{"formula": "wurtzite aluminum nitride", "sg": "P63mc", "case": "nitrogen-on-aluminum antisite", "xc": "r²SCAN with HSE06 band edges", "remark": "further charges may be stable", "unpaired electrons (charge +2)": 0.00, "unpaired electrons (charge +1)": 1, "unpaired electrons (charge 0)": 0.00, "unpaired electrons (charge -1)": 1, "unpaired electrons (charge -3)": 1, "unpaired electrons (charge -4)": 0.00}
{"formula": "hexagonal perovskite Ta4Ba5O15", "case": "titanium atom occupying a tantalum lattice site, site 2d at 1/3 2/3 0.9", "xc": "r²SCAN with HSE06 band edges", "unpaired electrons (charge +1)": 0.00, "unpaired electrons (charge 0)": 1, "unpaired electrons (charge -1)": 0.00, "unpaired electrons (charge -2)": 1}
{"formula": "lanthanum oxytelluride", "sg": "I4/mmm", "case": "oxygen vacancy", "xc": "r²SCAN with HSE06 band edges", "remark": "further charges may be stable", "unpaired electrons (charge +2)": 0.00, "unpaired electrons (charge +1)": 1, "unpaired electrons (charge 0)": 0.00}
{"formula": "leiteite zinc metaarsenite", "case": "zinc vacancy", "xc": "r²SCAN+rVV10 with HSE06 band edges", "unpaired electrons (charge -1)": 1, "unpaired electrons (charge -2)": 0.00}